Calculated properties

Q: What does BEEF-vdW, on RPBE's structures give for the (111) surface of Co21Ge2B6 in Fm-3m?
A: The adsorption energy of H by BEEF-vdW is -0.39 eV, the adsorption energy of S by BEEF-vdW is -2.02 eV and the adsorption energy of H less that of S by BEEF-vdW is 1.63 eV.

Task: estimate the BEEF-vdW, on RPBE's structures result for the (112) surface of CeSi2 in I41/amd.
Answer: adsorption energy of H by BEEF-vdW -0.05 eV, adsorption energy of CO by BEEF-vdW -0.59 eV and adsorption energy of H less that of CO by BEEF-vdW 0.54 eV

Task: estimate the BEEF-vdW, on RPBE's structures result for the (010) surface of TiGeSi in Cmcm.
Answer: adsorption energy of H by BEEF-vdW 0.17 eV

Task: estimate the BEEF-vdW, on RPBE's structures result for a (0001)-oriented surface of Fe2P-type Pd2Si (slab: large).
Answer: adsorption energy of H by BEEF-vdW 0.13 eV, adsorption energy of O by BEEF-vdW 0.00 eV and adsorption energy of H less that of O by BEEF-vdW 0.13 eV

Task: estimate the BEEF-vdW, on RPBE's structures result for a (1 0 1)-oriented surface of orthorhombic W2Si in Fddd.
Answer: adsorption energy of H by BEEF-vdW -0.67 eV

Q: What does BEEF-vdW, on RPBE's structures give for a (0 0 1)-oriented surface of orthorhombic CuSi in Immm?
A: The adsorption energy of H by BEEF-vdW is 0.43 eV, the adsorption energy of S by BEEF-vdW is -0.49 eV and the adsorption energy of H less that of S by BEEF-vdW is 0.92 eV.

Task: estimate the BEEF-vdW, on RPBE's structures result for a (1 2 1)-oriented surface of orthorhombic SmFe2B6 in Immm.
Answer: adsorption energy of H by BEEF-vdW -0.74 eV, adsorption energy of CO by BEEF-vdW -1.63 eV and adsorption energy of H less that of CO by BEEF-vdW 0.89 eV

Task: estimate the BEEF-vdW, on RPBE's structures result for a (3 1 -2)-oriented surface of monoclinic Sc4HfN5 in C2/m (slab: large).
Answer: adsorption energy of H by BEEF-vdW 0.15 eV

Q: What does BEEF-vdW, on RPBE's structures give for a (0 0 1)-oriented surface of orthorhombic Sr4Pd3Ge in Amm2 (slab: large)?
A: The adsorption energy of H by BEEF-vdW is -0.40 eV, the adsorption energy of CO by BEEF-vdW is -1.06 eV and the adsorption energy of H less that of CO by BEEF-vdW is 0.67 eV.

Q: What does BEEF-vdW, on RPBE's structures give for a (0 0 1)-oriented surface of orthorhombic HfTa2N4 in Cmcm (slab: large)?
A: The adsorption energy of H by BEEF-vdW is -0.24 eV.

Task: estimate the BEEF-vdW, on RPBE's structures result for a (1 1 1)-oriented surface of cubic LiHf2Re in Fm-3m.
Answer: adsorption energy of H by BEEF-vdW -0.78 eV

Q: What does BEEF-vdW, on RPBE's structures give for a (1 1 0)-oriented surface of orthorhombic WPt2 in Immm?
A: The adsorption energy of H by BEEF-vdW is -0.26 eV.

Q: What does BEEF-vdW, on RPBE's structures give for the (130) surface of V3GeN in Cmcm?
A: The adsorption energy of H by BEEF-vdW is -0.59 eV.

Q: What does BEEF-vdW, on RPBE's structures give for a (1 5 1)-oriented surface of orthorhombic Pd3CuAl in Cmcm (slab: large)?
A: The adsorption energy of H by BEEF-vdW is -0.23 eV, the adsorption energy of S by BEEF-vdW is -1.28 eV and the adsorption energy of H less that of S by BEEF-vdW is 1.04 eV.

Q: What does BEEF-vdW, on RPBE's structures give for a (0 1 0)-oriented surface of orthorhombic Zr3CAs in Cmcm (slab: large)?
A: The adsorption energy of H by BEEF-vdW is -0.96 eV.

Task: estimate the BEEF-vdW, on RPBE's structures result for a (0 0 1)-oriented surface of tetragonal Cu2CdGeTe4 in I-42m (remark: relaxed again to a volume 9% larger than its try's).
Answer: adsorption energy of H by BEEF-vdW 0.96 eV

Task: estimate the BEEF-vdW, on RPBE's structures result for a (3 0 1)-oriented surface of tetragonal Pt8Cd in I4/mmm.
Answer: adsorption energy of H by BEEF-vdW -0.28 eV, adsorption energy of S by BEEF-vdW -1.75 eV and adsorption energy of H less that of S by BEEF-vdW 1.46 eV

Q: What does BEEF-vdW, on RPBE's structures give for a (1 0 0)-oriented surface of orthorhombic Ti2Se in Pnnm?
A: The adsorption energy of H by BEEF-vdW is -1.22 eV.

Q: What does BEEF-vdW, on RPBE's structures give for a (2 1 1)-oriented surface of tetragonal Hf2Si in I4/mcm?
A: The adsorption energy of H by BEEF-vdW is -0.92 eV.

Q: What does BEEF-vdW, on RPBE's structures give for a (0 0 1)-oriented surface of tetragonal W2Al in P4_2/mnm?
A: The adsorption energy of H by BEEF-vdW is -0.63 eV.

Q: What does BEEF-vdW, on RPBE's structures give for a (20-21)-oriented surface of trigonal CoNiSb2 in P-3m1?
A: The adsorption energy of H by BEEF-vdW is -0.19 eV, the adsorption energy of O by BEEF-vdW is 0.87 eV and the adsorption energy of H less that of O by BEEF-vdW is -1.06 eV.

Task: estimate the BEEF-vdW, on RPBE's structures result for a (0 1 0)-oriented surface of monoclinic HfTi5N5 in C2/m.
Answer: adsorption energy of H by BEEF-vdW -0.57 eV

Task: estimate the BEEF-vdW, on RPBE's structures result for a (1 0 4)-oriented surface of tetragonal Fe3CoAl4 in P4/mmm.
Answer: adsorption energy of H by BEEF-vdW -0.57 eV, adsorption energy of N by BEEF-vdW -0.93 eV and adsorption energy of H less that of N by BEEF-vdW 0.37 eV

Task: estimate the BEEF-vdW, on RPBE's structures result for a (0001)-oriented surface of trigonal RuIr2 in P-3m1.
Answer: adsorption energy of H by BEEF-vdW -0.17 eV, adsorption energy of S by BEEF-vdW -1.85 eV and adsorption energy of H less that of S by BEEF-vdW 1.69 eV